Calculated properties

molybdenum diarsenide (space group Cmc2₁), under an applied pressure of 6 GPa by rMS-RPBEl -> D(E) averaged from about 0.2 eV below to about 0.2 eV above EF 0.165 states/eV per atom
magnesium indium telluride (space group Ama2) by MACE-MPA-0 (machine-learned potential) -> compression modulus 24 GPa
TaCo (space group Immm) by HSE06 -> D(E) averaged from about 0.2 eV below to about 0.2 eV above EF 0.495 states/eV per atom, polycrystalline shear modulus in the Voigt-Reuss-Hill approximation 89.93 GPa, E_VRH 241.3 GPa, structural energy difference relative to the Pnma form 70.95 meV per atom, polycrystalline Poisson's ratio ν (Hill average) 0.342, polycrystalline longitudinal sound velocity 5.139 km/s
stannous sulfide (space group Imm2), uniaxial strain ∥ [001]: -2% by rev-vdW-DF2 -> E_strained − E_unstrained 1.925 meV per atom, longitudinal stress in uniaxial tension (+) or compression (−) -1.222 GPa
Zr₂TaMn₃ (space group P4/mmm), uniaxial strain ∥ [001]: +0.8% by PBEsol (remark: doubtful) -> near-EF spin polarization -29.06 %
LaPtGe₂Si (space group I4mm) by HSE06 -> lowest zone-center optical phonon frequency (negative if imaginary) 90.57 cm^-1
Ir₅Co₇ (space group P3m1) by PBEsol (remark: not the ground state) -> mass density 15.58 g/cc, average nearest-neighbor distance 2.503 angstrom, unit-cell parameter a 2.627 angstrom, lattice parameter c 24.50 angstrom, ⟨d⟩ from the Ir site to its 12 NNs 2.612 angstrom
Cd2Zn3STe4 (space group R3m), +6.75% shear strain between [1-100] and [11-20] by HSE06 -> average nearest-neighbor distance 2.584 angstrom, minimum distance from Te to its nearest neighbors 2.631 angstrom, longest center-to-vertex distance in the Te coordination polyhedron 2.807 angstrom